Simulation summary

According to r²SCAN + transition-state theory with r²SCAN vibrations, Rh2Si in #62 (Si-rich by 0.2 at.%) (remark: this method missed its lab check on diffusion in compounds; a lower path may exist) has a diffusion activation energy Q of Rh along [010] for net transport, not tracer diffusion, at 300 °C of 1.42 eV, a lg D of Rh parallel to b at 100 °C, mass-transport diffusivity rather than tracer diffusivity, D in cm² s⁻¹ of -22.3, a lg D of Rh parallel to b at 300 °C, mass-transport diffusivity rather than tracer diffusivity, D in cm² s⁻¹ of -15.7, a lg D of Rh parallel to b at 400 °C, mass-transport diffusivity rather than tracer diffusivity, D in cm² s⁻¹ of -13.8, a D0,b(Rh), net-transport diffusion coefficient, not tracer of 0.0007 cm²/s and an activation volume for net-transport (non-tracer) diffusion of Rh along the b axis of 0.75 atomic volumes.

At the r²SCAN + transition-state theory with r²SCAN vibrations level, RhSi in #62 (Rh-rich by 0.2 at.%) (remark: this method missed its lab check on diffusion in compounds; a lower path may exist) shows an Arrhenius activation energy of the c-axis mass-transport diffusion coefficient of Rh (not the tracer coefficient) at 300 °C of 1.51 eV, a log₁₀(Dc / cm² s⁻¹) for net Rh transport at 100 °C (non-tracer) of -26.5, a log₁₀(Dc / cm² s⁻¹) for net Rh transport at 300 °C (non-tracer) of -19.4, a log₁₀(Dc / cm² s⁻¹) for net Rh transport at 400 °C (non-tracer) of -17.4, a pre-exponential factor of the net-transport (non-tracer) diffusion coefficient of Rh along the c axis of 8e-07 cm²/s and an activation volume of the non-tracer, net-transport diffusivity of Rh in the [001] direction of 0.63 atomic volumes.